Compound & Space group & Method & Heat of formation [eV/atom] \\
\hline
ordered CoGe$_{0.625}$Si$_{0.375}$ & R3, rhombohedral & SevenNet-0 (machine-learned potential) & -0.37 \\
Mg5HgS6 & P3m1 & r²SCAN & -1.41 \\